{"compound": "ScHf₃", "space_group": "No. 194", "method": "PBE", "lattice parameter along the a axis [angstrom]": 6.438, "c [angstrom]": 5.046, "theoretical density [g/cm^3]": 10.64, "average nearest-neighbor distance ⟨d_NN⟩ [angstrom]": 3.133, "minimum distance from Sc to its nearest neighbors [angstrom]": 3.135, "maximum distance from Sc to its first-shell neighbors [angstrom]": 3.219}
{"compound": "Zr₂S₂SeTe", "space_group": "No. 156", "method": "vdW-DF-cx", "remark": "doubtful: it includes the strain energy of another functional's geometry", "formation energy from the elements [eV per atom]": -1.47}